Calculated properties

According to r2SCAN meta-GGA, manganese iron selenide (Mn2FeSe4) (C2/m) has a maximum ρλ over the transport axes of 62.8 ×10⁻¹⁶ Ω m² and a charge-current spin polarization Pj of 100 %.
At the r2SCAN meta-GGA level, HfAg9 intermetallic (C2/m) shows a maximum ρλ over the transport axes of 19.5 ×10⁻¹⁶ Ω m².
At the r2SCAN meta-GGA level, sodium lead oxide (Na5PbO5) (C2/m) shows a maximum ρλ over the transport axes of 159 ×10⁻¹⁶ Ω m² and a charge-current spin polarization Pj of -100 %.
According to r2SCAN meta-GGA, La5MgAg4 intermetallic (P4/mmm) has a maximum ρλ over the transport axes of 20.6 ×10⁻¹⁶ Ω m² and a charge-current spin polarization Pj of -9 %.